Q: What does DFT-PBE give for rhombohedral ordered Sc₀.₅Ga₀.₅N [R3̄m]?
A: The average ε_∞ is 9.075 and the mean long-wavelength refractive index is 3.012.

Q: What does DFT-PBE give for a sheet of VWS2Se2 (remark: doubtful)?
A: The DOS near E_F (about ±0.4 eV) is 0.493 states/eV per atom.

Q: What does PBE+D3(BJ) give for a (001) slab of rutile germanium oxide [P4₂/mnm] (11.6 Å slab)?
A: The VBM depth below vacuum is 6.69 eV.

Q: What does HSE03 give for a (112̄0) slab of CuPt-ordered In₀.₅Al₀.₅P [R3m] (4.0 Å slab)?
A: The computed minimum direct energy gap is 2.722 eV.
Measurements on In0.5Al0.5P (alloy, F-43m) find a smallest direct gap of 2.61 eV (film, 6e+17 carriers per cm³, p-type cladding layer in laser structure, photoreflectance).

Q: What does DFT-PBEsol give for tetragonal TiRhCoAl [P4mm]?
A: The elastic constant C13 is 154.7 GPa, the elastic constant C33 is 311.2 GPa, the elastic constant C44 is 89.47 GPa, the Hill-averaged Poisson ratio is 0.335, the polycrystalline longitudinal sound velocity is 6.302 km s⁻¹ and the transverse sound velocity v_t of the polycrystalline aggregate is 3.137 km s⁻¹.

Task: estimate the AM05 result for hexagonal Cr₂CO [P6̄m2] (remark: doubtful: it includes the strain energy of another functional's geometry).
Answer: formation energy per atom -0.69 eV/atom

Q: What does DFT-PBEsol give for a (112̄0) slab of α-molybdenum diboride [P6/mmm] (10.6 Å slab)?
A: The γ_surf is 2.54 J m-2.

Q: What does DFT-PBEsol give for a (110) slab of B2 HfCo (8.8 Å slab) (remark: not the ground state)?
A: The average nearest-neighbor distance is 2.577 angstrom, the slab thickness between the outermost nuclei is 6.644 angstrom and the shortest interatomic distance d_min is 2.502 angstrom.

Q: What does DFT-PBEsol give for Mg(Ag) (site 3 of 3) in dyscrasite (Ag₃Sb) [Pmm2] (1-in-24 replacement)?
A: The energy of substitution is -0.64 eV.

Task: estimate the PW91 result for Y(Zr) in monoclinic zirconium disilicide [C2/c] (1-in-10 replacement).
Answer: DOS near E_F (about ±0.4 eV) 0.221 states/eV per atom

Q: What does DFT-PBEsol give for V(Cr) (q = 0) in chromite (FeCr₂O₄) (simulation box of 28 atoms)?
A: The DOS near E_F (about ±0.4 eV) is 0.291 states/eV per atom, the DOS spin polarization near E_F is 99.78 %, the net spin magnetisation per cell is 2 μB and the highest spin magnetic moment among all atomic sites is 3.205 μB.

Task: estimate the PBE+D3(BJ) result for Br(Se) (next to 1 Pt and 2 Sn) in monoclinic SnPtS₂Se₂ [Pm] (1-in-8 replacement) (remark: doubtful).
Answer: energy of substitution -0.19 eV